| formula | symmetry | case | theory | remark | top zone-centre optical mode [1/cm] |
|---|---|---|---|---|---|
| MoCo7 | P-6m2 | - | MACE-MPA-0 (machine-learned potential) | without LO-TO splitting | 237 |
| Na3NO3Se | R3c | - | DFT-PBEsol | without LO-TO splitting | 893 |
| orthorhombic Ag2HgSnS2Te2 | Aem2 | - | PET-OMat-S (machine-learned potential) | without LO-TO splitting | 300 |
| InAl2 | P-3m1 | -3% biaxial strain in the (0001) plane, other dimensions held | WC | without LO-TO splitting | 274 |